Q: What does r²SCAN+rVV10 give for polar orthorhombic (Pca21) HfO2 with Lu on 12.5% of the cation sites and compensating vacancies on 3.12% of the O sites (stress-free, one quasi-random Hf28Lu4O62 cell)?
A: The ρ is 10.328 g/cm^3 and the effective polar phonon wavenumber is 290 1/cm.

Task: estimate the r²SCAN+rVV10 result for P42/nmc-phase HfO$_{2}$ whose cation sites are 3.12% Ca and whose O sites are 1.56% vacant, the vacancies compensating the dopant (zero pressure, one Hf$_{31}$CaO$_{63}$ SQS).
Answer: ρ 10.323 g/cm^3 and effective polar phonon wavenumber 165 1/cm

Task: estimate the r²SCAN+rVV10 result for Fe-doped monoclinic HfO$_{2}$ (P21/c) with Fe on 18.8% of cation sites and charge-compensating vacancies on 4.69% of O sites (zero pressure, one Hf$_{26}$Fe$_{6}$O$_{61}$ SQS) (remark: an electronic state is unsure).
Answer: ρ 9.148 g/cm^3 and effective polar phonon wavenumber 337 1/cm

Q: What does r²SCAN+rVV10 give for Mg-doped monoclinic Hf$_{0.5}$Zr$_{0.5}$O$_{2}$ (P21/c) with Mg on 3.12% of cation sites and charge-compensating vacancies on 1.56% of O sites (film constrained in plane to the (111) net of the polar phase, biaxially strained by +3%, own lowest-energy orientation, alloy modeled by one Zr$_{16}$Hf$_{15}$MgO$_{63}$ SQS)?
A: The ρ is 7.889 g/cm^3 and the effective polar phonon wavenumber is 334 1/cm.